Formula  System  Functional  Hirshfeld charge on the central Si atom [e]  Hirshfeld charge on each lone H on the central Si [e]  Hirshfeld charge on the siloxo ligand [e]
gaseous SiH2(OSiH3)⁺  singlet, cation of: dihydrido(siloxo)silicon  ωB97X-D3(BJ)  0.86  0.02  0.10